First-principles data

[r²SCAN-D4//ωB97X-D3(BJ)] protonolysis reaction HfI₄(g) + HCOOH(g) → Hf(HCOO)I₃(g) + HI(g) (remark: the same calculation in ωB97M-V missed its lab check on transition metals' reaction enthalpies): enthalpy change of the reaction at 298 K = -13.4 kJ/mol
[PBEsol] clean Rh(111), band of the rock of CH3 bonded to Al and Rh (the lower in wavenumber of 2 such; one mode per cell) at the reacting site before the step Cl* + AlMe2* → AlMe2Cl (earlier: AlMe2Cl monomer dissociates at its bond to Cl), 1.0 nm² supercell (remark: not checked against measurements): infrared intensity I⊥ (per cell, field perpendicular to the surface plane) = 1.5 km/mol
[RPBE] Σ5 (210)[001] symmetric tilt grain boundary in L12 Al3Sc, tension ⊥ GB, T = 0 K, fixed lateral cell, 56-site bicrystal, min. width 4.1 Å, GB–GB distance 13 Å, E_cut 450 eV, ε vs. clean bicrystal length, tension > 0: σnn(ε = 16.5%) = 11.4 GPa, σnn(ε = 17.25%) = 11.4 GPa
[PBE0-D3(BJ)/SMD//B3LYP-D4] water-induced Si–Si bond scission in the Si(SiH₃)(OH)₂-SiH₃ cluster model of silicon in aqueous solution, 1 further explicit water, in pure water, an alternative to the lowest path found, direct path with no adduct (remark: this method missed its lab check): activation free energy at 25 °C (largest rise from the reactants or any earlier minimum) = 117.1 kJ/mol
[r²SCAN] interstitial O at the (11-21) twin boundary in WC-type TaN, most stable interstitial site, one solute atom per 0.66 nm² (remark: not checked against measurements): E_segr vs interstitial solute in bulk TaN (<0 = bound) = -1.24 eV
[optB86b-vdW on r²SCAN geometries] cubic AlOs [Pm3̄m], Zr_Al (remark: not checked against measurements): Zr impurity formation energy, referenced to bulk Zr and bulk Al = -0.18 eV
[TASK on r²SCAN+rVV10 geometries] short-circuited Mo(110)/ZrO₂(001)/Mo(110) capacitor with a polar Pca2_1 film, 8 cation planes thick, bcc Mo strained to fit the film, abrupt single-domain model, polarization counted from cubic fluorite, with 1/2 O removed for each outermost cation at its top interface (remark: not checked against measurements; such voltages were far off in lab checks, mostly with the wrong sign): built-in potential Vbi (n-type Schottky barrier at the top electrode minus that at the bottom, at D = 0) = -0.25 V
[DD-PBE0 on HSE06 geometries] zinc-blende GeSi [F4̄3m], Pt_Si, an ordered alloy, charge +1, spin 1/2, about C3v symmetry, nucleus: Ge with 3 Si at 2.39 to 2.42 Å and 1 Pt at 2.43 Å, 2.43 Å from the atom with the most spin, mean of 3 alike (remark: sensitive to the k-mesh; rough, as it's sensitive to the k-mesh; the isotropic part lacks core polarization): ⁷³Ge Fermi contact hyperfine interaction = -2.41 MHz, anisotropic ⁷³Ge hyperfine coupling constant b (A∥ = a + 2b) = -1.62 MHz
[HISS] interstitial H near the SiO₂/Si(001) interface with 1.5% in-plane biaxial tension, site in a-SiO₂ at 1.2 Å from interface no. 1, bound to 1 Si in the +1 state and to 1 H in the -1 state (remark: one site in one model; includes a wider rearrangement of the stack; its rebonding leaves an atom further out short of a bond; the defect moves or rebonds away from this site; the H stays a proton, with its electrons on the stack's own atoms; not converged with the cell's size; its depth differs with its charge; the same calculation in HSE06 missed its lab check): effective electron correlation energy, U_eff, of the defect in charge state 0 = -0.41 eV
[r²SCAN+rVV10] hydroxylated monoclinic HfO2(-111), with 2.3 terminal OH, 2.3 bridging OH and 2.3 H2O per nm², surface Hf atom (bonded to 6 O, and to S of the adsorbate; 2.0 Å below the adsorbate-free surface's top heavy atom) beside intact adsorbed EtSH, coverage 0.76 per nm²: d_min(Hf–O) = 2.04 Å, max. Hf-O bond distance = 2.21 Å, length of the Hf-S bond to the adsorbed species = 2.87 Å
[PBEsol] (101)-oriented alpha-cristobalite SiO₂ with 4.9 Q3 Si-OH surface sites per nm², band of the O-H stretch of OH bonded to Si (one mode per cell) at the reacting site after the step O-H* + HfCp2Cl2 → O-Hf(C5H5)2Cl* + HCl, 1.6 nm² supercell (remark: not checked against measurements; the product may have lower forms; rough, from few k-points): infrared band strength per cell, summed over the two in-plane axes = 150 km/mol
[rev-vdW-DF2] reaction NiCl* + H* → Ni* + HCl* on Al-terminated Ni₂Al₃(101̄1) (remark: this method missed its lab check; the path's real top is probably higher; only an estimate, as no saddle converged): Ea relative to separately adsorbed reactants = 2.39 eV